DFT results

Q: What does HISS give for the point defect Ag_i in m-hafnium oxide (spin-polarized, total moment 0 μB at charge state +1 and 1 μB at charge state 0) (remark: one charge is never the lowest (negative U); the host also self-traps holes; such values missed their lab check)?
A: The emission bandwidth at 0 K for hole capture by a center of charge 0 is 0.54 eV.

Task: estimate the HSE06 result for the point defect Mo_Zr in monoclinic zirconia (spin-polarized, total moment 1 μB at charge state +1 and 2 μB at charge state 0) (remark: such values missed their lab check).
Answer: PL FWHM (0 K, electron capture, initial charge +1) 0.59 eV

Q: What does r2SCAN give for Zn on Si's site in α-quartz SiO2 [P3221] (net spin 1 μB at charge -1 and 0 μB at charge -2) (remark: such values missed their lab check)?
A: The PL FWHM (0 K, electron capture, initial charge -1) is 0.55 eV and the emission bandwidth at 0 K for hole capture by a center of charge -2 is 0.54 eV.

Q: What does HISS give for a nearest-neighbor Au_Si–Sb_Si pair in c-silicon (spin-polarized, total moment 1 μB at charge state +1 and 2 μB at charge state 0) (remark: the spin is unsure; such values missed their lab check)?
A: The PL FWHM (0 K, electron capture, initial charge +1) is 0.12 eV.

Q: What does DD-r2SCAN give for a nearest-neighbor Vac_Si–Vac_Si pair in 4H-silicon carbide (at the h site of Si and the k site of Si, spin moment 6 μB in charge state -2 and 5 μB in charge state -3, metastable in charge states -2 and -3) (remark: the same atoms are lower as another defect; the pair isn't bound at some charges; such values missed their lab check)?
A: The emission bandwidth at 0 K for hole capture by a center of charge -3 is 0.38 eV.

Q: What does DD-r2SCAN give for Y on Al's site next to a vacancy of Al in wurtzite AlN [P63mc] (net spin 2 μB at charge +1 and 3 μB at charge 0, in a metastable form at charge 0) (remark: the same atoms are lower as another defect; a lower electronic state was found; such values missed their lab check)?
A: The PL FWHM (0 K, electron capture, initial charge +1) is 0.59 eV and the emission bandwidth at 0 K for hole capture by a center of charge 0 is 0.62 eV.

Q: What does HSE06 give for the point defect As_N in beta-silicon nitride [P6_3/m] (N sublattice position coordinated by 3 Si atoms, mean separation 1.73 Å, total spin magnetization 0 μB (charge state +2), 1 μB (charge state +1)) (remark: one charge is never the lowest (negative U); such values missed their lab check)?
A: The PL FWHM (0 K, electron capture, initial charge +2) is 0.63 eV.

Task: estimate the DD-r2SCAN result for the point defect Ir_i in α-gallium nitride (μ_tot(q = +3) = 0 μB, μ_tot(q = +2) = 1 μB, q = +2 in a metastable atomic configuration) (remark: one charge is never the lowest (negative U); such values missed their lab check).
Answer: emission bandwidth at 0 K for hole capture by a center of charge +2 0.47 eV

Q: What does HISS give for a vacancy of Zn next to interstitial H in InGaZnO4 [P2/m] (with its cations ordered, net spin 1 μB at charge 0 and 0 μB at charge -1) (remark: one charge is never the lowest (negative U); such values missed their lab check)?
A: The PL FWHM (0 K, electron capture, initial charge 0) is 0.47 eV.

Task: estimate the HISS result for a nearest-neighbor C_Si–Vac_Si pair in zincblende SiGe (ordered compound, not a random alloy, M_tot(q = -1) = 1 μB, M_tot(q = -2) = 0 μB) (remark: the spin is unsure; the same atoms are lower as another defect; a lower electronic state was found; such values missed their lab check).
Answer: emission bandwidth at 0 K for hole capture by a center of charge -2 0.10 eV

Task: estimate the r2SCAN result for the point defect Ga_As in CuAu-type InGaAs2 (spin-polarized, total moment 0 μB at charge state 0 and 1 μB at charge state -1) (remark: one charge would lose its carrier to a band; such values missed their lab check).
Answer: emission bandwidth at 0 K for hole capture by a center of charge -1 0.09 eV

Task: estimate the r2SCAN result for the point defect P_O in cubic magnesium oxide [Fm-3m] (spin-polarized, total moment 1 μB at charge state +4 and 0 μB at charge state +3) (remark: it has rearranged away from the named sites; one charge is never the lowest (negative U); an unsure charge correction; such values missed their lab check).
Answer: PL FWHM (0 K, electron capture, initial charge +4) 0.70 eV

Q: What does r2SCAN give for the point defect Mn_Ga in beta-gallium oxide (Ga sublattice position coordinated by 6 O atoms, mean separation 2.00 Å, total spin magnetization 4 μB (charge state 0), 5 μB (charge state -1)) (remark: the host also self-traps holes; such values missed their lab check)?
A: The emission bandwidth at 0 K for hole capture by a center of charge -1 is 0.56 eV.

Task: estimate the r2SCAN result for the point defect W_Hf in monoclinic HZO [Pc] (spin-polarized, total moment 2 μB at charge state 0 and 3 μB at charge state -1) (remark: the host also self-traps holes; such values missed their lab check).
Answer: emission bandwidth at 0 K for hole capture by a center of charge -1 0.46 eV

Task: estimate the r2SCAN result for the point defect Cr_Ga in zincblende gallium arsenide [F-43m] (spin-polarized, total moment 3 μB at charge state 0 and 4 μB at charge state -1) (remark: such values missed their lab check).
Answer: PL FWHM (0 K, electron capture, initial charge 0) 0.10 eV and emission bandwidth at 0 K for hole capture by a center of charge -1 0.10 eV

Task: estimate the HSE06 result for interstitial Ru in alpha-Al2O3 [R-3c] (net spin 1 μB at charge +1 and 2 μB at charge 0) (remark: the spin is unsure; such values missed their lab check).
Answer: emission bandwidth at 0 K for hole capture by a center of charge 0 0.75 eV